Calculated properties

formula, symmetry, system, functional, density of states within about 0.4 eV of the Fermi level [states/eV per atom]
ordered Zr₀.₅Ti₀.₅Si₂, F222, -, SCAN, 0.338
Ti₄CN₃, Pmmm, "O_N center (site 2 of 2), x_O = 16.7%", PBEsol+U, 0.361